DFT results

* rutile SnO₂ in P4₂/mnm, Os_Sn center, charge +2: r2SCAN (remark: such values missed their lab check, which had only other elements) initial-state Sn 3d binding-energy shift from the perfect crystal (mean over 2 atoms 3.2 Å from the defect's centre) 0.68 eV, initial-state Sn 3d binding-energy shift from the perfect crystal (mean over 3 atoms 3.7 Å from the defect's centre) 0.60 eV, initial-state Sn 3d binding-energy shift from the perfect crystal (one atom 3.8 Å from the defect's centre) 0.82 eV